First-principles data

According to hybrid DFT (HSE06), Hf1 Nb1 S2 Te2 (P3m1, no. 156) has a computed bandgap energy of 0.00 eV.
At the LDA (VWN) level, Fe2 Np1 Si2 (I4/mmm, no. 139) (+3% biaxial strain in the (001) plane) shows a computed bandgap energy of 0.00 eV.
At the r2SCAN+rVV10 level, Ir1 Ru5 W2 (Amm2, no. 38) shows a computed bandgap energy of 0.00 eV.
According to hybrid DFT (HSE06), Fe1 Ga3 La4 O12 (P-1, no. 2) (remark: doubtful: two programs disagree under PBEsol) has a computed bandgap energy of 3.40 eV.